{"compound": "zinc-blende BP", "space_group": "F4̄3m, cubic", "system": "W-on-B substitution, neutral, 1 unpaired electron", "method": "r2SCAN + T-matrix", "remark": "not checked against measurements; leaves out scattering by the defect's spin or reorientation; rough, as its electronic state depends on the k-points; the force constants are rough; sensitive to a small gap between the defect's levels", "minimum resonant phonon-scattering frequency, sharp or broad, from the phase shifts δ(ω) [THz]": 2.9}
{"compound": "zinc-blende SiC", "system": "silicon vacancies, charge +2", "method": "PBEsol (partly with r2SCAN force constants) + T-matrix", "remark": "not checked against measurements; the defect's scattering is probably a little low; a charged defect's resonance can depend on the cell's size; the change in the bonds probably reaches beyond the atoms calculated; rough, as its electronic state depends on the k-points; a lower structure may have been missed; this charge state may not be the stable one; sensitive to a small gap between the defect's levels", "minimum resonant phonon-scattering frequency, sharp or broad, from the phase shifts δ(ω) [THz]": 10}
{"compound": "GaInZnO₄", "space_group": "R3m, rhombohedral", "system": "K-on-In substitution, ordered model, charge -2", "method": "r2SCAN + T-matrix", "remark": "not checked against measurements; the defect's scattering is probably a little low; a charged defect's resonance can depend on the cell's size; the real, disordered material conducts heat much less well", "minimum resonant phonon-scattering frequency, sharp or broad, from the phase shifts δ(ω) [THz]": 2.3}
{"compound": "beta-Ga₂O₃", "space_group": "C2/m, monoclinic", "system": "Nb-on-Ga substitution, octahedral Ga site, charge +1, 1 unpaired electron", "method": "r2SCAN + T-matrix", "remark": "not checked against measurements; the defect's scattering is probably a little low; a charged defect's resonance can depend on the cell's size; leaves out scattering by the defect's spin or reorientation", "minimum resonant phonon-scattering frequency, sharp or broad, from the phase shifts δ(ω) [THz]": 3.1}
{"compound": "wurtzite GaN", "space_group": "P63mc", "system": "interstitial Ni, neutral", "method": "PBEsol (partly with r2SCAN force constants) + T-matrix", "remark": "not checked against measurements; rough, as an atom is too loosely held to be harmonic", "minimum resonant phonon-scattering frequency, sharp or broad, from the phase shifts δ(ω) [THz]": 0.087}
{"compound": "zinc-blende GeSi", "space_group": "F-43m", "system": "Au on Ge's site, ordered model, charge -1", "method": "HSE06 (partly with r2SCAN force constants) + T-matrix", "remark": "not checked against measurements; rough, as its electronic state depends on the k-points; the real, disordered material conducts heat much less well; the force constants are rough", "minimum resonant phonon-scattering frequency, sharp or broad, from the phase shifts δ(ω) [THz]": 1.7}
{"compound": "c-In₂O₃", "system": "Cu-on-In substitution, S6-symmetric In site, neutral, 2 unpaired electrons", "method": "PBEsol (partly with r2SCAN force constants) + T-matrix", "remark": "not checked against measurements; leaves out scattering by the defect's spin or reorientation", "minimum resonant phonon-scattering frequency, sharp or broad, from the phase shifts δ(ω) [THz]": 4.5}
{"compound": "C", "space_group": "Fd3̄m, cubic", "system": "Mg interstitial defect, charge -2", "method": "HSE06 (partly with r2SCAN force constants) + T-matrix", "remark": "not checked against measurements; from a small supercell, whose images affect the defect strongly", "minimum resonant phonon-scattering frequency, sharp or broad, from the phase shifts δ(ω) [THz]": 8.1}
{"compound": "GaP", "system": "Sn-on-P substitution, charge -1", "method": "HSE06 (partly with r2SCAN force constants) + T-matrix", "remark": "not checked against measurements; the defect's scattering is probably a little low; a charged defect's resonance can depend on the cell's size", "minimum resonant phonon-scattering frequency, sharp or broad, from the phase shifts δ(ω) [THz]": 2.3}
{"compound": "InAs", "system": "Mg interstitial defect, charge +2", "method": "PBEsol (partly with r2SCAN force constants) + T-matrix", "remark": "not checked against measurements; the defect's scattering is probably a little low; a charged defect's resonance can depend on the cell's size; the host's gap nearly or wholly closes in this functional", "minimum resonant phonon-scattering frequency, sharp or broad, from the phase shifts δ(ω) [THz]": 2.2}
{"compound": "wurtzite AlN", "space_group": "P63mc", "system": "Ir on Al's site, charge +2", "method": "PBEsol (partly with r2SCAN force constants) + T-matrix", "remark": "not checked against measurements; the defect's scattering is probably a little low; a charged defect's resonance can depend on the cell's size; from a small supercell, whose images affect the defect strongly", "minimum resonant phonon-scattering frequency, sharp or broad, from the phase shifts δ(ω) [THz]": 2.2}
{"compound": "beta-Si₃N₄", "system": "Bi-on-Si substitution, charge -1, Bi relaxed off the site, like an interstitial beside a vacancy", "method": "HSE06 (partly with r2SCAN force constants) + T-matrix", "remark": "not checked against measurements; the defect's scattering is probably a little low; a charged defect's resonance can depend on the cell's size; this method makes the pure crystal's conductivity far too high", "minimum resonant phonon-scattering frequency, sharp or broad, from the phase shifts δ(ω) [THz]": 2.4}
{"compound": "MgO", "system": "Al interstitial defect, charge +3", "method": "PBEsol (partly with r2SCAN force constants) + T-matrix", "remark": "not checked against measurements; the defect's scattering is probably a little low; a charged defect's resonance can depend on the cell's size", "minimum resonant phonon-scattering frequency, sharp or broad, from the phase shifts δ(ω) [THz]": 3.8}
{"compound": "cubic BAs", "space_group": "F-43m", "system": "Sb on B's site, charge +2", "method": "HSE06 (partly with r2SCAN force constants) + T-matrix", "remark": "not checked against measurements; from a small supercell, whose images affect the defect strongly", "minimum resonant phonon-scattering frequency, sharp or broad, from the phase shifts δ(ω) [THz]": 3.1}
{"compound": "InP", "system": "Al interstitial defect, charge +2, 1 unpaired electron", "method": "PBEsol (partly with r2SCAN force constants) + T-matrix", "remark": "not checked against measurements; the defect's scattering is probably a little low; a charged defect's resonance can depend on the cell's size; leaves out scattering by the defect's spin or reorientation", "minimum resonant phonon-scattering frequency, sharp or broad, from the phase shifts δ(ω) [THz]": 2.2}
{"compound": "BN", "space_group": "F-43m", "system": "H on N's site, neutral, H relaxed off the site", "method": "PBEsol (partly with r2SCAN force constants) + T-matrix", "remark": "not checked against measurements; from a small supercell, whose images affect the defect strongly; rough, as a distortion around the defect is nearly unstable", "minimum resonant phonon-scattering frequency, sharp or broad, from the phase shifts δ(ω) [THz]": 9.4}
{"compound": "alpha-Al2O3", "space_group": "R-3c", "system": "N on O's site, charge +5, N relaxed off the site, like an interstitial beside a vacancy", "method": "PBEsol (partly with r2SCAN force constants) + T-matrix", "remark": "not checked against measurements; the defect's scattering is probably a little low; a charged defect's resonance can depend on the cell's size", "minimum resonant phonon-scattering frequency, sharp or broad, from the phase shifts δ(ω) [THz]": 4.6}